DFT results

Crystal	Space group	System	Functional	Remark	Result
lithium niobium oxide (Li8NbO6)	R-3, #148	S_O, with 16.7% sulfur	rMS-RPBEl	doubtful: a missing or small moment may come from starting with too little spin, or none	density of states N(E) averaged over approximately EF ± 0.4 eV 0.281 states/eV per atom
Mn6ZnGeN2	P4/mmm, #123	-	PBEsol	-	density of states N(E) averaged over approximately EF ± 0.4 eV 0.783 states/eV per atom; spin polarization P close to the Fermi level -14.52 %; largest single-site spin moment (m_max) 1.357 Bohr magnetons